| Crystal | Space group | Method | Result |
|---|---|---|---|
| SrLaCuS3 | Pnma | r2SCAN meta-GGA | mean on site force constant (Sr) 72 N/m; mean on site force constant (La) 115 N/m; mean on site force constant (Cu) 61 N/m; mean on site force constant (S) 101 N/m |
| monoclinic LaEr3S6 | No. 11 | r2SCAN meta-GGA | mean on site force constant (La) 118 N/m; mean on site force constant (Er) 137 N/m; mean on site force constant (S) 110 N/m |
| triclinic Li3Al(BO3)2 | No. 2 | r2SCAN meta-GGA | mean on site force constant (Li) 81 N/m; mean on site force constant (Al) 460 N/m; mean on site force constant (B) 632 N/m; mean on site force constant (O) 358 N/m |
| orthorhombic yttrium oxide fluoride | No. 61 | r2SCAN meta-GGA | mean on site force constant (Y) 231 N/m; mean on site force constant (O) 182 N/m; mean on site force constant (F) 102 N/m |
| cubic GeV4Se4S4 | No. 216 | r2SCAN meta-GGA | mean on site force constant (Ge) 192 N/m; mean on site force constant (V) 182 N/m; mean on site force constant (Se) 128 N/m; mean on site force constant (S) 154 N/m |
| Sr3CuPtO6 | C2/c | r2SCAN meta-GGA | mean on site force constant (Sr) 123 N/m; mean on site force constant (Cu) 199 N/m; mean on site force constant (Pt) 681 N/m; mean on site force constant (O) 174 N/m |
| orthorhombic MoPt | No. 51 | r2SCAN meta-GGA | mean on site force constant (Mo) 215 N/m; mean on site force constant (Pt) 228 N/m |
| Ba2Mn3As2O2 | I4/mmm | r2SCAN meta-GGA | mean on site force constant (Ba) 94 N/m; mean on site force constant (Mn) 110 N/m; mean on site force constant (As) 115 N/m; mean on site force constant (O) 87 N/m |
| La3Re2O10 | C2/m | r2SCAN meta-GGA | mean on site force constant (La) 159 N/m; mean on site force constant (Re) 709 N/m; mean on site force constant (O) 201 N/m |
| AsS2 | C2 | r2SCAN+rVV10 | mean on site force constant (As) 166 N/m; mean on site force constant (S) 138 N/m |
| orthorhombic barium monogermanide | No. 63 | r2SCAN meta-GGA | mean on site force constant (Ba) 54 N/m; mean on site force constant (Ge) 70 N/m |
| clinopyroxene NaScGe2O6 | - | r2SCAN meta-GGA | mean on site force constant (Na) 43 N/m; mean on site force constant (Sc) 272 N/m; mean on site force constant (Ge) 591 N/m; mean on site force constant (O) 266 N/m |
| tetragonal Ba2Ca2BiPO | No. 107 | r2SCAN+rVV10 | mean on site force constant (Ba) 65 N/m; mean on site force constant (Ca) 90 N/m; mean on site force constant (Bi) 82 N/m; mean on site force constant (P) 60 N/m; mean on site force constant (O) 89 N/m |
| orthorhombic C4H7ClN2Na2O4S | No. 74 | r2SCAN+rVV10 | mean on site force constant (Na) 55 N/m; mean on site force constant (C) 794 N/m; mean on site force constant (O) 475 N/m; mean on site force constant (N) 808 N/m; mean on site force constant (H) 255 N/m; mean on site force constant (S) 216 N/m |
| monoclinic MnTi2O5 | No. 15 | r2SCAN+U | mean on site force constant (Mn) 139 N/m; mean on site force constant (Ti) 349 N/m; mean on site force constant (O) 198 N/m |
| rhombohedral Ni2InSbO6 | No. 146 | r2SCAN+U | mean on site force constant (Ni) 204 N/m; mean on site force constant (In) 264 N/m; mean on site force constant (Sb) 548 N/m; mean on site force constant (O) 219 N/m |
| Bi4Ta2O11 | P-1 | r2SCAN meta-GGA | mean on site force constant (Bi) 191 N/m; mean on site force constant (Ta) 453 N/m; mean on site force constant (O) 175 N/m |
| triclinic CuMg2(AsO4)2 | No. 2 | r2SCAN meta-GGA | mean on site force constant (Cu) 222 N/m; mean on site force constant (Mg) 169 N/m; mean on site force constant (As) 796 N/m; mean on site force constant (O) 282 N/m |
| MgAs2Te4 | R-3m | r2SCAN+rVV10 | mean on site force constant (Mg) 54 N/m; mean on site force constant (As) 66 N/m; mean on site force constant (Te) 72 N/m |
| orthorhombic AuGa | No. 62 | r2SCAN meta-GGA | mean on site force constant (Au) 91 N/m; mean on site force constant (Ga) 90 N/m |
| orthorhombic Ba2ZnSnS5 | No. 36 | r2SCAN+rVV10 | mean on site force constant (Ba) 81 N/m; mean on site force constant (Zn) 107 N/m; mean on site force constant (Sn) 150 N/m; mean on site force constant (S) 101 N/m |
| La3Ni4Ga2 | C2/m | r2SCAN meta-GGA | mean on site force constant (La) 66 N/m; mean on site force constant (Ni) 71 N/m; mean on site force constant (Ga) 108 N/m |
| half-Heusler magnesium silver antimonide | - | r2SCAN+rVV10 | mean on site force constant (Mg) 49 N/m; mean on site force constant (Ag) 86 N/m; mean on site force constant (Sb) 100 N/m |
| cubic CsBC3BrF9 | No. 198 | r2SCAN meta-GGA | mean on site force constant (Cs) 24 N/m; mean on site force constant (B) 503 N/m; mean on site force constant (C) 697 N/m; mean on site force constant (Br) 100 N/m; mean on site force constant (F) 248 N/m |